DFT results

Crystal, Symmetry, Case, Method, Result
MgCdZn2Te4, R3m, "substitutional As on the Te site (As_Te) (next to 1 Cd and 3 Zn), 1/16 substitution", DFT (r2SCAN), cell parameter a 4.412 Å; length of lattice vector c 44.06 Å; mean dopant–neighbour distance over the 4 closest atoms 2.482 Å; ΔV_atom/V_atom -1.733 %
Mn3Al10, P63/mmc, "Si substituting for Al (13-fold site), 1 in 20", DFT (r2SCAN), cell parameter a 7.491 Å; length of lattice vector c 7.816 Å; mean dopant–neighbour distance over the 13 closest atoms 2.806 Å; ΔV_atom/V_atom -0.503 %
trirutile WV2O6, -, "substitutional N on the O site (N_O) (site 2 of 2), N doping level: 4.17%", DFT (r2SCAN), cell parameter a 4.635 Å; length of lattice vector c 8.817 Å; mean dopant–neighbour distance over the 3 closest atoms 1.936 Å; ΔV_atom/V_atom 0.051 %
L12 MnNi3, Pm-3m, "Pd substituting for Mn, 1 in 8", DFT (PBEsol), cell parameter a 3.515 Å; mean dopant–neighbour distance over the 12 closest atoms 2.518 Å; ΔV_atom/V_atom 0.923 %
Ta3Ru4Al, P4/mmm, "substitutional Si on the Al site (Si_Al), 1/4 substitution", DFT (r2SCAN), cell parameter a 3.059 Å; length of lattice vector c 12.93 Å; mean dopant–neighbour distance over the 8 closest atoms 2.596 Å; ΔV_atom/V_atom -0.431 %
TiSi2C3, P3m1, "substitutional Zr on the Ti site (Zr_Ti), 1/9 substitution", DFT (r2SCAN), cell parameter a 3.154 Å; length of lattice vector c 7.902 Å; mean dopant–neighbour distance over the 4 closest atoms 2.126 Å; ΔV_atom/V_atom 0.989 %
RhPt3Al4, R3, -, DFT (r2SCAN), cell parameter a 6.870 Å; length of lattice vector c 8.414 Å
La2Rh4Ga3Al, C222, "substitutional Hg on the Ga site (Hg_Ga) (5-fold site), 1/9 substitution", DFT (r2SCAN), cell parameter a 6.135 Å; unit-cell parameter b 6.165 Å; length of lattice vector c 10.06 Å; mean dopant–neighbour distance over the 5 closest atoms 2.737 Å; ΔV_atom/V_atom 1.133 %
Cu2CdGeTe4, I-42m, "substitutional Lu on the Cd site (Lu_Cd), 1/4 substitution", DFT (PBEsol), cell parameter a 6.174 Å; length of lattice vector c 11.93 Å; mean dopant–neighbour distance over the 4 closest atoms 2.875 Å; ΔV_atom/V_atom 1.405 %
In2Ga3P4As, Cm, -, DFT (r2SCAN), cell parameter a 6.937 Å; unit-cell parameter b 4.005 Å; length of lattice vector c 16.64 Å
LaPd2F8, C2/m, -, DFT (r2SCAN), cell parameter a 7.957 Å; unit-cell parameter b 7.817 Å; length of lattice vector c 5.763 Å
PdSe2, Pbca, "substitutional Lu on the Pd site (Lu_Pd), 1/8 substitution", DFT (PBEsol), cell parameter a 6.217 Å; unit-cell parameter b 6.216 Å; length of lattice vector c 6.216 Å; mean dopant–neighbour distance over the 6 closest atoms 2.767 Å; ΔV_atom/V_atom 3.793 %